Simulation summary

At the PBE+D3(BJ) level, GaTaCl8 [P2] (remark: doubtful) shows a reciprocal of the direction-averaged inverse hole effective mass of 4.006 mₑ.
At the PBE level, Zn2Hg2S3Se [Pmm2] (+1.6% uniaxial strain along [100]) (remark: doubtful: the gap is so narrow that the bands may be inverted) shows a reciprocal of the direction-averaged inverse hole effective mass of 0.096 mₑ.
According to PBE, a 2D slab of YCl3 (under an in-plane biaxial strain of +1.5%) (remark: doubtful) has a reciprocal of the direction-averaged inverse hole effective mass of 1.877 mₑ.
According to PBE, Pb2ZrHfO6 [Fm-3m] (on the lattice of Pb2ZrTiO6) has a reciprocal of the direction-averaged inverse hole effective mass of 0.421 mₑ.
At the r2SCAN+D3(BJ) level, rock-salt AgCl shows a reciprocal of the direction-averaged inverse hole effective mass of 0.692 mₑ.
According to GLLB-SC, Li2BiNbO6 [R3] (uniaxial strain ∥ [0001]: +1.5%) (remark: doubtful) has a reciprocal of the direction-averaged inverse hole effective mass of 2.708 mₑ.
At the LDA level, MgO (ε_biax = +2.4% in the (001) plane) shows a reciprocal of the direction-averaged inverse hole effective mass of 0.821 mₑ, an E(ε) − E(0) of 10.86 meV atom⁻¹ and a direction-averaged in-plane stress σ_ip (positive for tension) of 7.417 GPa.
According to GFN1-xTB (tight binding), SnSi4C5 [R3m] (applied [1-100]–[0001] shear of +2.25%) has a reciprocal of the direction-averaged inverse hole effective mass of 1.156 mₑ, an E(ε) − E(0) of 1.712 meV atom⁻¹ and a σ_shear of 2.095 GPa.
At the vdW-DF-C09 level, GeSi3O8 [R3m] shows a reciprocal of the direction-averaged inverse hole effective mass of 1.742 mₑ.
According to GLLB-SC, monoclinic Ga2Se3 has a reciprocal of the direction-averaged inverse hole effective mass of 0.405 mₑ.
According to optB88-vdW, CuH2N [I-4] (2 GPa) has a reciprocal of the direction-averaged inverse hole effective mass of 2.519 mₑ.
According to LDA, GaAl3B2N6 [P3m1] has a reciprocal of the direction-averaged inverse hole effective mass of 0.714 mₑ.
According to GLLB-SC, K2PtC2 [P-3m1] (ε_biax = +2% in the (0001) plane, all other strains zero) (remark: doubtful: the differences between the cells may be largely numerical noise or rounding) has a reciprocal of the direction-averaged inverse hole effective mass of 0.574 mₑ.
At the PBE level, NbVO5 [Cm] (12 GPa) shows a reciprocal of the direction-averaged inverse hole effective mass of 1.889 mₑ.
According to rVV10, 2H-WTe2 (remark: doubtful) has a reciprocal of the direction-averaged inverse hole effective mass of 0.491 mₑ.
At the PBEsol level, As2TaNbO8 [Pm] shows a reciprocal of the direction-averaged inverse hole effective mass of 2.023 mₑ.
According to PBEsol, In2GaAlO6 [R3] has a reciprocal of the direction-averaged inverse hole effective mass of 1.911 mₑ, a Voigt–Reuss–Hill shear modulus of 82.88 GPa, a Young's modulus (Voigt–Reuss–Hill average) of 217.6 GPa, an elastic modulus C11 of 338.0 GPa and an elastic modulus C12 of 157.1 GPa.
According to PBE, Al2AsSb [R3m] has a reciprocal of the direction-averaged inverse hole effective mass of 0.198 mₑ.
At the PBEsol level, Lu2YAlO6 [I4/m] (using the Lu2ScAlO6 cell parameters) (remark: doubtful) shows a reciprocal of the direction-averaged inverse hole effective mass of 1.692 mₑ.
According to PW91, SnZnS2 [P-6m2] has a reciprocal of the direction-averaged inverse hole effective mass of 1.315 mₑ.
According to PBE, Ge5SSeTe3 [Cm] (+1% uniaxial strain along [010]) (remark: doubtful) has a reciprocal of the direction-averaged inverse hole effective mass of 0.193 mₑ.
According to PBEsol, TiO2 [P3_221] (ε_biax = +0.8% in the (0001) plane) (remark: doubtful) has a reciprocal of the direction-averaged inverse hole effective mass of 1.624 mₑ. Experimentally, unstrained TiO2 (anatase, I41/amd) has a hole mass of 0.8 m_e.
According to PBE, Si2CO6 [C2] (uniaxial strain ∥ [010]: -1.2%) has a reciprocal of the direction-averaged inverse hole effective mass of 2.784 mₑ.
At the GLLB-SC level, zinc-blende BP [F-43m] shows a reciprocal of the direction-averaged inverse hole effective mass of 0.282 mₑ.
According to r2SCAN, W2MoO9 [Cmmm] (ε_biax = -0.75% in the (001) plane) (remark: doubtful) has a reciprocal of the direction-averaged inverse hole effective mass of 1.828 mₑ.
At the GLLB-SC level, K2SeBr6 [Fm-3m] (remark: doubtful) shows a reciprocal of the direction-averaged inverse hole effective mass of 1.880 mₑ.
At the PBE level, Ag2SnCl6 [Fm-3m] (remark: doubtful) shows a reciprocal of the direction-averaged inverse hole effective mass of 1.450 mₑ.
At the AM05 level, Ag2PbGeTe4 [Ama2] (-2.4% biaxial strain in the (001) plane) shows a reciprocal of the direction-averaged inverse hole effective mass of 0.180 mₑ, an E(ε) − E(0) of 4.500 meV atom⁻¹ and a direction-averaged in-plane stress σ_ip (positive for tension) of -0.959 GPa.
According to PBE+D3(BJ), HfZrSn3S5Se5 [P3m1] has a reciprocal of the direction-averaged inverse hole effective mass of 0.337 mₑ.
According to PBEsol, HfZrTi2O8 [Pm] (remark: doubtful) has a reciprocal of the direction-averaged inverse hole effective mass of 1.199 mₑ.
According to WC, cubic PbTiO3 [Pm-3m] has a reciprocal of the direction-averaged inverse hole effective mass of 0.412 mₑ.
According to r2SCAN+D4, Hg11Ga4P4Cl16 [C2/m] (remark: doubtful) has a reciprocal of the direction-averaged inverse hole effective mass of 2.348 mₑ.